tantalum nitride (TaN) (space group P-62m, #189), W impurity, rich limits set by the pure elements or spontaneous vacancies, ignoring other compounds; PBEsol on r²SCAN geometries (remark: not checked against measurements; may not be converged with the cell's size; this route is in doubt); equilibrium activation energy of diffusion as an interstitial, from its most stable site (Ta-rich) 10.49 eV; equilibrium activation energy of diffusion as an interstitial, from its most stable site (N-rich) 13.17 eV
niobium nitride (NbN) (space group P-6m2, #187), Sb impurity, rich limits set by the pure elements or spontaneous vacancies, ignoring other compounds; optB86b-vdW on r²SCAN geometries (remark: not checked against measurements; this route is in doubt); equilibrium activation energy of diffusion as an interstitial, from its most stable site (Nb-rich) 11.57 eV; equilibrium activation energy of diffusion as an interstitial, from its most stable site (N-rich) 14.24 eV